DFT results

Compound	System	Theory	Remark	Vertical emission energy if radiative (electron capture at charge 0) [eV]	Vertical photoionization energy (electron release from charge -1) [eV]
monoclinic hafnium dioxide	Si<sub>Hf</sub>–C<sub>O</sub> complex, O site, CN = 4 (Hf), d<sub>avg</sub> = 2.20 Å, M = 0 μB (q = 0), 1 μB (q = -1)	DD-r²SCAN	it has rearranged away from the named sites; one charge is never the lowest (negative U); a lower electronic state was found; such values missed their lab check	0.09	5.02